DFT results

transition-state theory on optB88-vdW//r2SCAN+rVV10 predicts that the reaction [C4H11O2Si]* + Mo(CO)6 → [C4H11O2Si]Mo(CO)5* + CO at a full inhibitor layer of butyltrihydroxysilane (bound by Si(nBu)(OH)3 + H* → SiC4H11O2* + H2O; 2.8 per nm²) on OH-terminated amorphous SiO₂ (4.1 OH nm⁻²) (lateral cell area 1.45 nm², under 10 Pa of gas) (remark: not checked against measurements; an unconfirmed saddle; one patch of a glass that a learned potential made; the separated products may be too high; the slab has a lower form; with estimated vibrations) has a common logarithm of the net per-site reaction rate in s⁻¹ at 150 °C, competition from other reactions ignored of -6.2, a common logarithm of the net per-site reaction rate in s⁻¹ at 250 °C, competition from other reactions ignored of -5.1 and a common logarithm of the net per-site reaction rate in s⁻¹ at 350 °C, competition from other reactions ignored of -4.3.